{"formula": "CaBAsO5", "sg": "P21/c, No. 14", "xc": "r2SCAN", "theoretical density [g cm⁻³]": 3.76, "formation energy ΔEcp relative to the most competing phases [meV/atom]": 46, "E_coh [eV atom⁻¹]": 5.50, "experiment": "CaBAsO5 (hexagonal): density 3.7 g/cm³"}
{"formula": "Al2Cs3H3F6", "sg": "P63/mmc, No. 194", "xc": "r2SCAN+rVV10", "theoretical density [g cm⁻³]": 3.75, "E_coh [eV atom⁻¹]": 4.09}
{"formula": "PdAu4", "sg": "I4/m", "xc": "r2SCAN", "theoretical density [g cm⁻³]": 17.52, "formation energy ΔEcp relative to the most competing phases [meV/atom]": -1, "E_coh [eV atom⁻¹]": 3.61, "DOS at EF [per eV per atom]": 0.29}
{"formula": "Ba4SrO10", "sg": "I4/m, No. 87", "xc": "r2SCAN", "theoretical density [g cm⁻³]": 5.49, "formation energy ΔEcp relative to the most competing phases [meV/atom]": 9, "E_coh [eV atom⁻¹]": 4.64}